First-principles data

Q: What does DFT-PBEsol give for austenite (Fe) (remark: doubtful)?
A: The density of states N(E) averaged over approximately EF ± 0.4 eV is 1.624 states/eV per atom and the maximum local spin moment is 0.001 μB.
Experiment gives it an ordered moment of 0.7 μB (fcc, for Fe, metastable fcc phase).

Q: What does hybrid DFT (HSE06) give for Au_Ni in NiHfP2 in P4/nmm (1 in every 8 substituted)?
A: The density of states N(E) averaged over approximately EF ± 0.4 eV is 0.236 states/eV per atom.

Task: estimate the hybrid DFT (HSE06) result for the (11-20) face of PbCdSnS3 in P3m1 (4.0 Å thick layer).
Answer: calculated direct band gap 2.746 eV

Task: estimate the r2SCAN+SOC result for the (10-10) face of La3Au2Ag3 in P-62m (6.4 Å thick layer).
Answer: work function Φ 3.08 eV

Q: What does HSEsol give for the (100) surface of GeSc2Te4 in I-4m2 (5.8 Å film)?
A: The calculated bandgap energy is 1.40 eV.

Q: What does rMS-RPBEl give for Mn2Fe4Pt3Ni3 in P4mm?
A: The density of states N(E) averaged over approximately EF ± 0.4 eV is 0.680 states/eV per atom, the spin polarization near the Fermi level is -40.43 % and the maximum local spin moment is 3.629 μB.

Task: estimate the WC result for the (110) face of ZrAgAl in Cmcm (9.1 Å thick layer) (remark: doubtful: it includes the strain energy of another functional's geometry).
Answer: surface energy σ 1.81 J/m^2

Q: What does r2SCAN+rVV10 give for a sheet of TaWReS6?
A: The EA is 4.52 eV.

Q: What does DFT (r2SCAN) give for the (010) face of ordered In0.25Ga0.75P0.5As0.5 in Cm (6.0 Å thick layer)?
A: The valence band maximum below the vacuum level is 5.40 eV.

Q: What does hybrid DFT (HSE06) give for the (11-20) surface of Hf2N2Se in P63/mmc (7.2 Å film)?
A: The EA is 4.13 eV.

Q: What does hybrid DFT (HSE06) give for a neutral S-on-Te antisite (next to 4 Cd) in PbCd5S3Te3 in Cm (36-atom cell)?
A: The calculated largest spacing between adjacent energy levels near the Fermi level is 1.589 eV and the calculated HOMO-LUMO gap is 1.589 eV.

Task: estimate the hybrid DFT (HSE06) result for a (311)-oriented slab of NiSi2 (~15 Å thick, outermost Si replaced by Sn).
Answer: work function Φ 4.40 eV